According to HSE06, CuKTe in P6₃/mmc, No. 194 has a calculated band gap of 1.74 eV.